Simulation summary

amorphous SiO2 surface model (OH coverage = 4.1 nm⁻²), band of the O-H stretch of hydrogen-bonded OH bonded to Si (one mode per cell) at the reacting site before the step O-H* + (O)2MoCl3* → (O)3MoCl2* + HCl (earlier: MoCl5 binds at O-H and loses Cl as HCl, then the grafted group loses Cl as HCl to another O-H), cell area 1.5 nm²
functional: r²SCAN+rVV10
remark: not checked against measurements; one small patch, and a learned potential made the glass; noisy force constants
infrared intensity (per cell, field normal to the surface): 15 km/mol